Calculated properties

r2SCAN meta-GGA predicts that monoclinic NaMnFeS3 in P21/m has an unscreened plasma frequency of 1.53 eV, a root-mean-square Fermi velocity of 3.06 ×10⁵ m/s, a ρλ of 64.7 ×10⁻¹⁶ Ω m², a lowest Drude plasma frequency of 0.24 eV, a largest principal plasma frequency of 2.57 eV and a resistivity–mean free path product along the best axis of 23.0 ×10⁻¹⁶ Ω m². r2SCAN meta-GGA gives hexagonal Sr2Rh12Ge7 in P-6 a 4d-projected local density of states at the Fermi level per eV per strontium atom of 0.20, a 4d-projected local density of states at the Fermi level per eV per rhodium atom of 0.61, a 4s-projected local density of states at the Fermi level per eV per germanium atom of 0.038 and a 4p-projected local density of states at the Fermi level per eV per germanium atom of 0.25. r2SCAN meta-GGA gives tetragonal Ca2MgAg4Al3 in P-4m2 a ⟨V_Bader⟩(Ca) of 15.2 Å³, a ⟨V_Bader⟩(Mg) of 7.6 Å³, a ⟨V_Bader⟩(Ag) of 31.9 Å³ and a ⟨V_Bader⟩(Al) of 16.0 Å³. r2SCAN+rVV10 predicts that rhombohedral AgTa4Te8 in R-3m has a formation energy of -0.28 eV per atom. r2SCAN meta-GGA predicts that rhombohedral Yb6TeO12 in R-3 has a shortest Te–O distance of 1.94 Å and a shortest Yb–O distance of 2.15 Å. r2SCAN+rVV10 predicts that monoclinic C16H12CdN2O8 in P2/c has an effective mass of electrons of 6.80 m_0. r2SCAN+rVV10 predicts that ZrSnSe4 in Cmc21 has an effective mass of electrons of 0.61 m_0. r2SCAN meta-GGA gives orthorhombic Fe2Rh5Ge in Pbam a V/N of 13.6 Å³/atom. r2SCAN meta-GGA gives Sr2CuAgAs2 in P-6m2 a 11 component of the elastic stiffness tensor in Voigt notation of 138 GPa, a 12 component of the elastic stiffness tensor in Voigt notation of 46.1 GPa, a 13 component of the elastic stiffness tensor in Voigt notation of 26.7 GPa, a 33 component of the elastic stiffness tensor in Voigt notation of 81.0 GPa and a 44 component of the elastic stiffness tensor in Voigt notation of 33.4 GPa. r2SCAN meta-GGA predicts that hexagonal Y3Pt2AgIn3 in P-62m has an unscreened plasma frequency of 3.87 eV, a root-mean-square Fermi velocity of 5.48 ×10⁵ m/s, a ρλ of 19.7 ×10⁻¹⁶ Ω m², a lowest Drude plasma frequency of 2.88 eV, a largest principal plasma frequency of 5.32 eV and a resistivity–mean free path product along the best axis of 11.3 ×10⁻¹⁶ Ω m². r2SCAN meta-GGA gives orthorhombic MnPd2 in Pnma a bulk elastic modulus of 154 GPa. r2SCAN+U shifted to the HSE06 gap predicts that rhombohedral MgMn4O8 in R-3m has an ordinary refractive index at 589 nm of 2.46 and a refractive index at 589 nm for light polarized along c of 2.18. r2SCAN meta-GGA gives trigonal BaCaCu2P2 in P-3m1 a Ba 5p PDOS per atom integrated over occupied states of 6.0, a barycentre of the filled part of the Ba 5p band referenced to the Fermi energy of -13.95 eV, a Cu 3d PDOS per atom integrated over occupied states of 9.8, a barycentre of the filled part of the Cu 3d band referenced to the Fermi energy of -3.31 eV, a P 3p PDOS per atom integrated over occupied states of 4.7 and a barycentre of the filled part of the P 3p band referenced to the Fermi energy of -3.10 eV. r2SCAN+rVV10 shifted to the HSE06 gap gives Ba(PF6)2 in P-4m2 a direct absorption edge (α = 1 μm⁻¹) of 10.96 eV, a theoretical E_onset − E_g of 0.86 eV, a direct absorption edge (α = 10 μm⁻¹) of 11.31 eV, a coefficient of direct absorption for 589 nm light of 0.00 per μm and a limiting efficiency of a 0.5-micrometre-thick solar cell based on the direct absorption spectrum of 0.0 %. r2SCAN+rVV10 gives rhombohedral Na2HgSnCl6 in R3 an electron density-of-states effective mass of 2.0 m_0, an electron effective density of states (Nc) at room temperature of 7.3e+19 cm^-3, an energy separation between the two lowest conduction bands of 2.17 eV, an effective hole mass of 1.7 m_0, a hole density-of-states effective mass of 4.8 m_0 and a 300 K effective density of valence-band states N_V of 2.6e+20 cm^-3. r2SCAN meta-GGA gives tetragonal GdRu2P2 in I4/mmm (remark: metallic, and in good metals electrons carry most of the heat) a Pugh's ratio B/G of 1.54, a longitudinal acoustic velocity of 5.83 km/s, a shear sound velocity of 3.44 km/s, a mean sound velocity v_m of 3.81 km/s, a T_Debye of 453 K and a minimal lattice thermal conductivity (k_min) of 1.1 W m⁻¹ K⁻¹.